DFT results

tetragonal Tl2Be5S6 (P-4m2) by HSE06 → calculated least direct gap 2.68 eV, calculated band gap with spin-orbit coupling 2.39 eV
monoclinic Ba3TiGe2O9 (C2/c) by HSE06 → calculated least direct gap 5.61 eV
orthorhombic Al3PS3 (Pmm2) by HSE06 → calculated least direct gap 2.71 eV, density 2.28 g/cm³, energy above competing phases 21 meV/atom
cubic Ba2OsH6 (Fm-3m) by r2SCAN → calculated least direct gap 2.54 eV
chalcopyrite lithium indium telluride by HSE06 → calculated least direct gap 2.26 eV [measured: band gap = 1.5 eV (tetragonal, direct)]
orthorhombic GaSiP (Imm2) by HSE06 → calculated least direct gap 2.19 eV, density 3.51 g/cm³, energy above competing phases 47 meV/atom
InSn2Cl5 (Aea2) by HSE06 → calculated least direct gap 3.50 eV, calculated band gap with spin-orbit coupling 3.32 eV
tetragonal BaMn2As2 (barium manganese arsenide) (I4/mmm) by HSE06 → calculated least direct gap 1.33 eV
monoclinic LaBi2S4Br (C2/m) by HSE06 → calculated least direct gap 2.09 eV
tetragonal Zn3SiAs2Se2 (P-4m2) by HSE06 → calculated least direct gap 1.27 eV, density 4.93 g/cm³, energy above competing phases 33 meV/atom
orthorhombic TlInI2 (Amm2) by HSE06+D3 → calculated least direct gap 1.86 eV, density 6.61 g/cm³, energy above competing phases 2 meV/atom
orthorhombic Be2As2Te (P2221) by HSE06 → calculated least direct gap 2.22 eV
Cs2BaO2 (I-42d) by HSE06 → calculated least direct gap 3.09 eV, density 5.26 g/cm³, energy above competing phases 65 meV/atom
orthorhombic HgI2 (mercuric iodide) (Cmc21) by HSE06+D3 → calculated least direct gap 2.84 eV, density 6.72 g/cm³, energy above competing phases 14 meV/atom [measured: density = 6.094 g/cm³ (β (yellow, orthorhombic)); HgI2 (red tetragonal, P42/nmc): band gap = 2.1 eV (300 K)]
KGaF3 (P-31m) by HSE06 → calculated least direct gap 6.37 eV
α-LiSiON by HSE06 → calculated least direct gap 7.21 eV
Na4Ti4SnO12 (P3) by HSE06 → calculated least direct gap 4.34 eV
monoclinic NbS2Cl2 (C2/m) by HSE06 → calculated least direct gap 2.43 eV
orthorhombic CsKAu2S2 (Amm2) by r2SCAN+rVV10 → calculated least direct gap 2.40 eV
monoclinic Y4N2S3 (C2/m) by HSE06 → calculated least direct gap 2.34 eV
K2ZrV2O8 (P-3) by HSE06 → calculated least direct gap 5.14 eV
tetragonal RaSn2P2 (I41/amd) by HSE06 → calculated least direct gap 1.22 eV
Li4SrP2 (P63/mmc) by HSE06 → calculated least direct gap 2.30 eV
tetragonal CsScO2 (I-42d) by r2SCAN → calculated least direct gap 4.49 eV
Cu3Sn4Se2I7 (P3m1) by HSE06+D3 → calculated least direct gap 0.74 eV, density 5.83 g/cm³, energy above competing phases 43 meV/atom
rhombohedral NaGeP (R3m) by HSE06 → calculated least direct gap 2.14 eV
Ba2CaTi3O9 (Amm2) by HSE06 → calculated least direct gap 4.12 eV
tetragonal RbAgTe (P4/nmm) by HSE06+D3 → calculated least direct gap 1.76 eV, density 5.87 g/cm³, energy above competing phases 9 meV/atom
triclinic GaONCl4 (P1) by HSE06 → calculated least direct gap 2.69 eV
orthorhombic Rb2AuAs (Cmcm) by r2SCAN+rVV10 → calculated least direct gap 1.20 eV
Li3BiBr3Cl3 (P31m) by HSE06 → calculated least direct gap 4.54 eV
Mg(SCN)2 (Pm) by HSE06 → calculated least direct gap 3.31 eV